Simulation summary

Formula & System & Method & Largest ∠C–Cr–S [°] \\
\hline
gaseous Cr(CO)4(SMe2) & name: tetracarbonyl(dimethyl sulfide)chromium & ωB97X-D3(BJ) & 166 \\